DFT results

DFT (r2SCAN) gives NiSi (MnP prototype), (110) twin boundary, O interstitial (solute coverage of one atom per 0.68 nm²) (remark: not checked against measurements; may depend strongly on the coverage; the fracture surfaces are metastable) a Rice-Wang change in work of separation per solute atom, solute at its most stable site on either fracture surface (negative if embrittling) of -3.35 eV, a change in work of separation per area, solute in the most favourable surface site on either side of the fracture of -0.79 J/m2 and a free-surface segregation energy from its most stable form, which pushes one Ni off its site into an interstice, in bulk NiSi (negative if bound) (solute at its most stable site on either fracture surface) of -4.11 eV.
DFT (r2SCAN) predicts that O at the Σ5 (001) twist grain boundary in fcc Rh (one solute atom per 0.72 nm²) (remark: only its sign was checked against measurements) has a Rice-Wang change in work of separation per solute atom, solute at its most stable site on either fracture surface (negative if embrittling) of -1.90 eV and a change in work of separation per area, solute in the most favourable surface site on either side of the fracture of -0.42 J/m2.
RPBE predicts that Cu Σ5 (001) twist GB (fcc) with H (solute coverage of one atom per 0.64 nm²) (remark: only its sign in r2SCAN was checked against measurements) has a Rice-Wang strengthening energy per solute atom (positive = strengthening, negative = embrittling), solute left at its as-cleaved site of -0.32 eV.
DFT-PBEsol gives Ag at the (11-22)[1-100] symmetric tilt grain boundary of hcp Ru (solute coverage of one atom per 0.95 nm²) (remark: only its sign in r2SCAN was checked against measurements) a Rice-Wang change in work of separation per solute atom, solute at its most stable site on either fracture surface (negative if embrittling) of -1.86 eV.
RPBE predicts that Bi at the Σ5 (310)[001] symmetric tilt grain boundary in bcc Mo (one solute atom per 0.78 nm²) (remark: only its sign in r2SCAN was checked against measurements) has a Rice-Wang change in work of separation per solute atom, solute at its most stable site on either fracture surface (negative if embrittling) of -3.26 eV.
r2SCAN+rVV10 gives the Rh(111)/double-layer graphene coincidence interface containing Mg (1 solute per 0.81 nm², 13:16 surface-cell coincidence, twist 13.9°, graphene strain -1.6% and -1.6%) (remark: the same calculation in r2SCAN missed its lab check; an idealized interface, with no sites tried inside the graphene; the host has moments that may be an artifact) a segregation-induced change in the ideal work of separation per solute atom left on the graphene side (Rice-Wang, negative = embrittling) of 3.01 eV and a ΔW_sep per unit area, solute residing on the graphene fracture face of 0.60 J/m2.
RPBE gives O solute atom at the [001] symmetric tilt Σ5 (310) grain boundary in face-centred cubic Ir (solute coverage of one atom per 0.94 nm²) (remark: only its sign in r2SCAN was checked against measurements) a Rice-Wang strengthening energy per solute atom (positive = strengthening, negative = embrittling), solute left at its as-cleaved site of -2.89 eV.